Calculations on TiNiAl4 (Amm2) with MEAM (force field) yield a volume of 15.0 Å3/atom. Calculations on Sc2InN3 (Immm) with PBEsol yield a volume of 11.6 Å3/atom. With PBEsol, we obtain for Zn2Cd2O3S (P4/mmm) a density ρ of 6.816 g/cm^3, a mean nearest-neighbour distance of 2.195 angstrom, a cell parameter a of 3.336 angstrom, a lattice parameter c of 9.540 angstrom and a ⟨d⟩ from the Zn site to its 6 NNs of 2.367 angstrom. Calculations on Ca3Ga2N4 (C2/c) (on the lattice of Ca3Al2N4) with GLLB-SC yield an electron band mass of 0.30 mₑ. With r2SCAN, we obtain for WHfV2O8 (Cmmm) a DOS near EF (about ±0.4 eV) of 0.390 states/eV per atom, a spin polarization P close to the Fermi level of 93.37 % and a max. atomic spin moment ms of 1.591 μ_B. With PET-OMat-S (machine-learned potential), we obtain for Y2Ni2BiSb (R3m) (-1.5% biaxial strain in the (0001) plane) a volume of 21.6 Å3/atom. With r2SCAN, we obtain for ordered Si0.5Sn0.5 (P6_3/mmc) an enthalpy of formation of 0.49 eV atom⁻¹. With r2SCAN, we obtain for Hf2P (P-62m) a volume of 17.7 Å3/atom.